According to r2SCAN, ordered Sr2.5Ca0.5Sn0.5Ge0.5O in Amm2 (remark: doubtful: it includes the strain energy of another functional's geometry) has an energy of mixing ΔE_mix (reference states: Sr6SnGeO2 and Ca6SnGeO2, both in space group P4/mmm) of 6.985 meV per atom.